## tetragonal (P42/nmc) Hf0.75Zr0.25O2 with Sc on 6.25% of the cation sites and compensating vacancies on 1.56% of the O sites, stress-free, one quasi-random Hf23Zr7Sc2O63 cell
DFT-PBEsol results
remark: not checked against measurements
average high-frequency dielectric constant ε$_∞$: 5.25

## cubic AlIr [Pm$\bar{3}$m], antisite mixing between the sublattices, long-range order parameter 0.75, where 1 is ordered and 0 random
LDA on PBEsol geometries results
remark: a cell changed shape, which a film might not allow
Fermi-level DOS per atom: 0.34 states/(eV atom)
energy per atom relative to the perfect crystal: 0.236 eV atom⁻¹

## amorphous In-Ga-Zn oxide (In:Ga:Zn = 1:3:6), O atom (bonded to 1 In, 1 Ga and 2 Zn; 2.94 Å from the defect) at an O vacancy holding one H (charge -1; as H on metal; the missing O was bonded to 1 In, 2 Ga and 1 Zn; nearest metals Ga at 1.7 Å, Ga at 1.7 Å, Zn at 1.9 Å, In at 2.6 Å and Ga at 3.2 Å)
HSE06 on r2SCAN geometries results
remark: such values missed their lab check; a learned potential made the glass; metals trap two of the electrons, and in HSE06 such forms are almost never as stable as charge +1; the sign means little, as η is near 1
nuclear quadrupole coupling constant C_Q of ¹⁷O: -1.21 MHz

## baddeleyite (O$_2$Zr), Zr-site Nb, in its lowest form at each charge
DFT-HSE06 results
remark: the supercell may bias an open shell's anisotropy; not checked against measurements
ΔE^f (q = -1, E$_F$ = E$_v$, hydrostatic, ΔV/V$_0$ = -1.5%): 29 meV
ΔE^f (q = -1, E$_F$ = E$_v$, hydrostatic, ΔV/V$_0$ = +1.5%): -7 meV
ΔE$_{form}$ (-2% biaxial strain, (001) plane, q = -1, E$_F$ at VBM): 125 meV
ΔE$_{form}$ (+2% biaxial strain, (001) plane, q = -1, E$_F$ at VBM): -95 meV
ΔE$_f$ (q = -1, E$_F$ = E$_{VBM}$) at -1% strain under uniaxial stress along [100]: 48 meV
ΔE$_f$ (q = -1, E$_F$ = E$_{VBM}$) at +1% strain under uniaxial stress along [100]: -46 meV

## Si–O bond cleavage in Si(OSiH$_3$)$_2$F-OSiH$_3$ (a cluster model of SiO$_2$) by HF together with H$_3$O⁺ in aqueous solution, 3 further explicit waters, etchant at 1 mol/L, its parts already together, associative path
ωB97M-V/SMD//B3LYP-D4 results
remark: this method missed its lab check
gas-phase electronic contribution to the activation free energy at 25 °C: 8.9 kJ mol⁻¹
continuum solvation contribution to the Gibbs energy of activation at 25 °C: -27.4 kJ mol⁻¹
ZPE contribution to ΔG‡ at 25 °C: 17.3 kJ mol⁻¹
ΔH$_{therm}$ contribution to ΔG‡(25 °C): -3.4 kJ mol⁻¹
−TΔS‡ at 25 °C: 67.9 kJ mol⁻¹

## diamond cubic Si [Fd$\bar{3}$m], vanadium interstitial, in its lowest form at each charge
DFT-HSE06 results
one third of the trace of the isotropic elastic dipole tensor, Tr(P)/3, in the +2 charge state with the Fermi energy at the valence-band edge (positive if the defect expands the lattice): 5.2 eV

## decomposition of adsorbed Ti(CH$_3$CH(CH$_2$)CH$_3$)Cl$_3$ to adsorbed TiCl$_3$ and CH$_3$CH(CH$_2$)CH$_3$ on the aluminum-terminated (110) surface of γ-TiAl
RPBE//rev-vdW-DF2 results
remark: this method puts whole depositions too far uphill; may include the slab's own magnetism
surface reaction energy ΔE, each adsorbate in its own cell: -0.05 eV

## monoclinic HfO$_2$ [P2$_1$/c], Hf-site B, charge -1, B relaxed off the site, like an interstitial beside a vacancy, no free-carrier scattering, 1e20 defects/cm³
r2SCAN + T-matrix and Boltzmann transport results
remark: this method missed its lab check on dopants that give free carriers; the host's anharmonic force constants fit less well than usual
average phonon-defect relaxation rate 1/τ at 1.5 THz, mass mismatch only: 0.87 ns⁻¹
average phonon-defect relaxation rate 1/τ at 2 THz, mass mismatch only: 2.6 ns⁻¹
average phonon-defect relaxation rate 1/τ at 3 THz, mass mismatch only: 14 ns⁻¹
average phonon-defect relaxation rate 1/τ at 4 THz, mass mismatch only: 39 ns⁻¹
average phonon-defect relaxation rate 1/τ at 6 THz, mass mismatch only: 53 ns⁻¹
average phonon-defect relaxation rate 1/τ at 8 THz, mass mismatch only: 16 ns⁻¹

## the reaction Al(N(CH3)2)3* + TiBr4* → Al(N(CH3)2)3Br* + TiBr3* on Al-terminated Al3Ti(110)
harmonic transition-state theory on optB88-vdW//rev-vdW-DF2 results
remark: the same calculation in rev-vdW-DF2 missed its lab check on barriers; the program warned about an electronic state
common logarithm of the rate constant of the forward reaction in s⁻¹ per site, at 200 °C and unit coverages: 2.1
common logarithm of the rate constant of the forward reaction in s⁻¹ per site, at 300 °C and unit coverages: 4.1
common logarithm of the rate constant of the forward reaction in s⁻¹ per site, at 400 °C and unit coverages: 5.5
log10 of the reverse rate constant in s⁻¹ at 300 °C, per site at unit coverages: 8.0

## MoSi$_2$ deposition via Mo(C$_6$H$_6$)$_2$(g) + 2 SiHCl$_3$(g) + 2 H$_2$(g) → MoSi$_2$(s) + 2 C$_6$H$_6$(g) + 6 HCl(g)
ωB97M-V with measured sublimation enthalpies and rev-vdW-DF2's formation energy of the solid results
remark: this method missed its lab check
ΔH$_{rxn}$(298 K): 1.01 eV

## rutile O$_2$Sn, Sn-site Ca
DFT-HSE06 results
remark: a charge may not be stable
zero-phonon transition energy for electron capture by the q = -1 defect: 1.77 eV
d$_{FC}$ (electron capture, initial charge state -1): 1.35 eV
average phonon energy ⟨ħω⟩ for electron trapping at a defect of charge -1: 49 meV
lower-bound Huang-Rhys factor for capture of an electron by the defect with charge -1: 27.7
classical CC-diagram barrier to nonradiative electron trapping by a defect of charge -1: 0.03 eV

## amorphous In-Ga-Zn oxide (In:Ga:Zn = 3:2:1), In atom (with a share of the trapped electrons; neighbours O at 2.20, 2.22, 2.23, 2.41 and 2.61 Å; nearest metal Ga at 2.82 Å; 6.3 Å from the defect) at an O vacancy holding one H (charge -1; as H on metal; the missing O was bonded to 3 In and 1 Ga; nearest metals Ga at 2.0 Å, In at 2.3 Å, In at 2.3 Å, In at 2.8 Å and Zn at 3.5 Å)
DFT-r2SCAN results
remark: not checked against measurements; a learned potential made the glass; it may ionize in a larger cell; metals trap two of the electrons, and in HSE06 such forms are almost never as stable as charge +1; includes a lasting rearrangement of the glass; without the cell's charged background, about 0.2 eV higher per unit of positive charge; with the core hole its sign may differ
initial-state indium 1s core-electron binding energy minus its mean value in the film without defects: 0.01 eV
initial-state contribution to the In 1s binding energy shift, referenced to the same atom with no defect present: -0.13 eV

## gaseous Rh(NO), name: nitrosylrhodium
ωB97X-D3(BJ) results
harmonic wave number ν̃ of vibration 1 of 3 in order of increasing energy: 147 cm^-1
harmonic wave number ν̃ of vibration 2 of 3 in order of increasing energy: 708 cm^-1
harmonic wave number ν̃ of vibration 3 of 3 in order of increasing energy: 1890 cm^-1

## Ca$_2$ZrO$_4$ in the Ruddlesden-Popper structure, (001) film at -2% biaxial strain, space group Pbca, the ideal Ruddlesden-Popper cell's axes a ≤ b
PBEsol on r2SCAN+rVV10 geometries results
remark: not checked against measurements
average calcium Born charge along a: 2.31 e
⟨Z*$_{bb}$⟩ of Ca: 2.31 e
site-averaged BEC of Ca along c: 2.54 e
average zirconium Born charge along a: 5.77 e
⟨Z*$_{bb}$⟩ of Zr: 5.77 e
site-averaged BEC of Zr along c: 4.84 e

## reaction Mo(NH3)* → Mo* + NH3* on Mo/N-terminated β-Mo2N(001)
rev-vdW-DF2 results
Mo-N separation at the saddle point for the dissociating bond: 2.62 Å
magnitude of the imaginary frequency at the transition state in the rigid-slab approximation: 167 cm^-1
net Bader charge on the adsorbate in the activated complex: 0.01 e
ZPE(TS) − ZPE(reactant state): -0.04 eV

## gas-phase reaction SiCl3(NiPr2) → SiCl3(NHiPr) + propene
PBE0-D3(BJ) results
magnitude of the imaginary frequency at the transition state: 1647 cm^-1
interatomic distance between carbon and hydrogen in the transition state, for the bond that breaks: 1.271 Å
interatomic distance between nitrogen and carbon in the transition state, for the bond that breaks: 2.281 Å
d(N-H) of the forming bond in the transition state: 1.509 Å